First-principles data

| Compound | Symmetry | Method | Remark | Formation energy referenced to the R3̄m phases of Rb₄SeTe and Rb₄STe [meV/atom] |
|---|---|---|---|---|
| monoclinic Rb₈SeSTe₂ | P2/m | AM05 | doubtful: it includes the strain energy of another functional's geometry | 0.597 |